At the r2SCAN with independent particles and HSE06's gap, where absorption reaches 1 per μm level, TiSn2O6 (space group P42/mnm) (gap: HSE06, wavelength: 589, thickness: 500) (remark: 0.89 eV above the gap) shows a photon energy at α = 1 × 10⁴ cm⁻¹ of 4.43 eV.
At the r2SCAN with independent particles and B3LYP's gap, where absorption reaches 1 per μm level, Zn16Ga8PO16N7 (space group Pm) (gap: own, wavelength: 589, thickness: 500) (remark: by direct transitions alone, 0.10 eV above the indirect gap) shows a photon energy at α = 1 × 10⁴ cm⁻¹ of 2.49 eV.
According to r2SCAN+U with independent particles and r2SCAN+U's gap, where absorption reaches 1 per μm, Ca12Fe8Zr7TiSi4O48 (space group P-1) (gap: own, wavelength: 589, thickness: 500) has a photon energy at α = 1 × 10⁴ cm⁻¹ of 3.24 eV.
At the r2SCAN with independent particles and HSE06's gap, where absorption reaches 1 per μm level, BiMg2VO6 (space group Cmcm) (gap: HSE06, wavelength: 589, thickness: 500) shows a photon energy at α = 1 × 10⁴ cm⁻¹ of 4.70 eV.
According to r2SCAN with independent particles and HSE06's gap, where absorption reaches 1 per μm, In2Ge2O7 (space group Fd-3m) (gap: HSE06, wavelength: 589, thickness: 500) (remark: 0.90 eV above the gap) has a photon energy at α = 1 × 10⁴ cm⁻¹ of 3.99 eV.
At the r2SCAN with independent particles and HSE06's gap, where absorption reaches 1 per μm level, Cu8InGa7O16 (space group P1) (gap: HSE06, wavelength: 589, thickness: 500) shows a photon energy at α = 1 × 10⁴ cm⁻¹ of 1.08 eV.
At the r2SCAN with independent particles and G0W0's gap, where absorption reaches 1 per μm level, Sr4ZrN4 (space group P-1) (gap: G0W0, wavelength: 589, thickness: 500) (remark: by direct transitions alone, 0.72 eV above the indirect gap) shows a photon energy at α = 1 × 10⁴ cm⁻¹ of 2.56 eV.
At the r2SCAN+U with independent particles and HSE06's gap, where absorption reaches 1 per μm level, Ca8HgZnFe6Si16O48 (space group C2) (gap: HSE06, wavelength: 589, thickness: 500) (remark: 1.52 eV above the gap) shows a photon energy at α = 1 × 10⁴ cm⁻¹ of 4.36 eV.
At the r2SCAN with independent particles and HSE06's gap, where absorption reaches 1 per μm level, CuIn5Te8 (space group C2) (gap: HSE06, wavelength: 589, thickness: 500) (remark: 0.56 eV above the gap) shows a photon energy at α = 1 × 10⁴ cm⁻¹ of 1.53 eV.
According to r2SCAN with independent particles and HSE06's gap, where absorption reaches 1 per μm, Rb3CuO2 (space group P21/c) (gap: HSE06, wavelength: 589, thickness: 500) (remark: 0.57 eV above the gap) has a photon energy at α = 1 × 10⁴ cm⁻¹ of 3.63 eV.
According to r2SCAN with independent particles and HSE06's gap, where absorption reaches 1 per μm, Cd2Ge2AsP3 (space group C2) (gap: HSE06, wavelength: 589, thickness: 500) has a photon energy at α = 1 × 10⁴ cm⁻¹ of 1.57 eV.